Simulation summary

- RbYOTe (Pmm2): PBE (remark: doubtful: it includes the strain energy of another functional's geometry) E$_{form}$ -1.8 eV per atom
- BiInO$_{2}$S (I4mm): PBE E$_{form}$ -0.9 eV per atom
- TaNbSe$_{5}$ (I4mm): PBE E$_{form}$ -0.3 eV per atom
- MnFePd3Ni3 (P-4m2): PBEsol E$_{form}$ -0.1 eV per atom